Simulation summary

Formula & Space group & Case & Functional & Remark & Result \\
\hline
hafnium ditelluride & R-3m, No. 166 & - & HSE06+D3(BJ) & - & density of states within about 0.2 eV of the Fermi energy 0.160 states/eV per atom; Fermi velocity averaged over the Fermi surface 5.330 10⁵ m/s \\
BeCd2ZnTe4 & R3m, No. 160 & under biaxial strain of +1% in the (0001) plane & r2SCAN & - & total energy per atom referenced to zero strain 1.530 meV per atom; average in-plane normal stress (+ tensile, − compressive) 0.794 GPa \\
LaSc2Ga3 & P4/mmm & - & r²SCAN+SOC & - & density of states within about 0.4 eV of the Fermi energy 0.533 states/eV per atom \\
Ba2Nb2Se2OF2 & I4/mmm, No. 139 & - & MACE-MPA-0 (machine-learned potential) & - & c44 36.09 GPa; polycrystalline Poisson's ratio ν (Hill average) 0.337; longitudinal wave velocity of the polycrystalline aggregate 4.381 km s⁻¹; polycrystalline shear wave velocity 2.173 km s⁻¹; θ_D from the mean sound velocity 267.0 K \\
HfPdAgIn & F-43m & - & r²SCAN+rVV10 & - & formation enthalpy -0.43 eV per atom \\
AgZn2InSe4 & I-42m & - & HSE06 & - & calculated smallest valence-to-conduction band gap at the same k-point 1.482 eV \\
barium pernitride & I4/mmm, No. 139 & cell parameters taken from SrN2 & r2SCAN & - & mean distance to the closest neighbouring atom 1.661 angstrom; average nearest-neighbor distance at the 10-coordinate Ba site 2.717 angstrom \\
SnPb2Si5 & Cm, No. 8 & - & PBEsol & - & density of states within about 0.4 eV of the Fermi energy 0.113 states/eV per atom; Hill-averaged shear modulus G_H 33.98 GPa; modulus of elasticity (Hill average) 85.47 GPa; max. Γ phonon freq. (computed cell) 471.2 cm-1; ΔE_mix vs. Cm Sn3Si5 and Cm Pb3Si5 0.972 meV per atom; polycrystalline Poisson's ratio ν (Hill average) 0.258 \\
Nb3Co & Fm-3m, No. 225 & - & PBEsol & - & bulk modulus B_0 201 GPa \\
SrCaNBr & R-3m, No. 166 & - & LDA & - & V/N 21.0 Å³/atom \\
BaMgS2O8 & R-3, No. 148 & - & LDA & - & average electronic part of the relative permittivity 2.765; isotropically averaged refractive index n(λ → ∞) 1.663; birefringence Δn (n_e − n_o) -0.032 \\
AlGa2PO7 & Cm, No. 8 & - & PBEsol & - & bulk modulus B_0 167 GPa \\
Zr6NiGa2 & P-62m, No. 189 & P = 6 GPa & r2SCAN & - & unit-cell parameter a 7.701 angstrom; lattice parameter c 3.328 angstrom; theoretical density 7.242 g/cm³; mean distance to the closest neighbouring atom 2.738 angstrom; shortest center-to-vertex distance in the Zr coordination polyhedron 2.571 angstrom; distance from Zr to its farthest first-shell neighbor 3.328 angstrom \\
MgZn3SSe3 & Pmm2 & - & PET-MAD-S 1.6 (machine-learned potential) & - & V/N 22.7 Å³/atom \\
γ'-molybdenum monocarbide & P6_3/mmc, No. 194 & cell parameters taken from MoN & PET-OMat-S (machine-learned potential) & without LO-TO splitting & ω_max(Γ) 738 cm-1 \\
BaCa4O5 & C2/m, No. 12 & - & rigid-ion Morse (force field) & without LO-TO splitting & ω_max(Γ) 534 cm-1 \\
Be2SnZn2Se5 & Imm2, No. 44 & - & HSE06 & - & formation enthalpy -0.69 eV per atom \\
TaNbAsP & Pmm2 & -2% biaxial strain in the (001) plane & r2SCAN & - & distance from Ta to its farthest first-shell neighbor 2.604 angstrom; strain perpendicular to the (001) plane 1.973 % \\
shirokshinite (KNaMg2Si4O10F2) & - & -4.5% strain along the [100] axis, no transverse cell relaxation & HSE06 & - & calculated smallest valence-to-conduction band gap at the same k-point 7.417 eV \\
Y6AlGaN2 & Fm-3m, No. 225 & [110], [001] shear strain component = +4.5% & PBEsol & - & lowest optical phonon frequency at Γ (imaginary shown as negative) 42.70 cm-1 \\
KYS2 & R-3m & - & r2SCAN & - & static dielectric constant ε_0 10.9 \\
Pt3Cd & P4/mmm, No. 123 & - & SevenNet-l3i5 (machine-learned potential) & - & V/N 16.7 Å³/atom \\
Cd2HgSeTe2 & Cm & - & HSE12s & - & V/N 33.1 Å³/atom \\
HgCdZn6Se8 & P-42m, No. 111 & - & HSE06 & - & V/N 24.6 Å³/atom \\
SnSiO4 & Cmmm, No. 65 & +2% strain along the [001] axis, no transverse cell relaxation & v2-sregTM & - & calculated electronic band gap 2.32 eV \\
Zr2W3Al & R-3m & - & PBEsol & - & product of resistivity and electron mean free path in the ab plane 8.644 10⁻¹⁶ Ω m²; polycrystalline Poisson's ratio ν (Hill average) 0.324; longitudinal wave velocity of the polycrystalline aggregate 4.981 km s⁻¹; polycrystalline shear wave velocity 2.539 km s⁻¹; θ_D from the mean sound velocity 324.7 K \\
Cs3Au3P2 & R-3m, No. 166 & uniaxial strain ∥ [11-20]: +2.25% & HSE06 & - & calculated electronic band gap 1.69 eV \\
SrPb2O2I2 & C2/m, No. 12 & - & rVV10 & doubtful & hole effective mass (harmonic mean over directions) 2.256 m_e \\
NiCuAl & Imma, No. 74 & cell parameters taken from TiCuAl & MACE-MPA-0 (machine-learned potential) & - & lowest optical phonon frequency at Γ (imaginary shown as negative) -90.79 cm-1 \\
GeBiF5 & C2/c, No. 15 & - & PBEsol & - & V/N 19.4 Å³/atom \\
Y2Ge & R-3m, No. 166 & - & r2SCAN & - & lowest optical phonon frequency at Γ (imaginary shown as negative) 130.9 cm-1 \\
BaAl2Te4 & Cccm & - & WC & - & calculated electronic band gap 1.81 eV \\